DFT results

TlVI4 (P-1, No. 2)
functional: r2SCAN+U+rVV10
heat of formation: -0.60 eV atom⁻¹

Cu2ZnB2S5 (P1)
functional: HSEsol
heat of formation: -0.57 eV atom⁻¹

Cs2ThU3O12 (Fmmm, No. 69)
functional: DFT (r2SCAN)
heat of formation: -3.16 eV atom⁻¹

BaMg2F6 (Fd-3m, No. 227)
functional: DFT (r2SCAN)
heat of formation: -3.83 eV atom⁻¹

SrPb2TeO6 (R-3, No. 148)
functional: DFT (r2SCAN)
heat of formation: -1.69 eV atom⁻¹

MgB2N2 (R-3m, No. 166)
functional: hybrid DFT (HSE06)
heat of formation: -0.63 eV atom⁻¹

anti-K2NiF4-type Ca4Sb2O
functional: DFT (r2SCAN)
heat of formation: -1.86 eV atom⁻¹

CsKPt (P63/mmc, No. 194)
functional: r2SCAN+rVV10
heat of formation: 0.02 eV atom⁻¹

KNi2GeP (P21/m, No. 11)
functional: DFT (r2SCAN)
heat of formation: -0.41 eV atom⁻¹

VBO4 (I-4, No. 82)
functional: DFT-PBEsol
heat of formation: -2.39 eV atom⁻¹

Li5CuO3 (P2/m, No. 10)
functional: r2SCANh
heat of formation: -1.70 eV atom⁻¹

zirconia (Pnma, No. 62)
functional: DFT (r2SCAN)
heat of formation: -3.60 eV atom⁻¹
experiment: ZrO2 (phase not stated): formation enthalpy = -1090 kJ/mol (298 K)

YbHfO3 (Pnma, No. 62)
functional: DFT-PBE
heat of formation: -3.27 eV atom⁻¹

MnRu (P63/mmc, No. 194)
functional: DFT-PBE
heat of formation: 0.04 eV atom⁻¹

LiC2O2 (C2/m, No. 12)
functional: DFT (r2SCAN)
heat of formation: -1.12 eV atom⁻¹

CsAs3O4Cl2 (P1, No. 1)
functional: r2SCANh
heat of formation: -1.39 eV atom⁻¹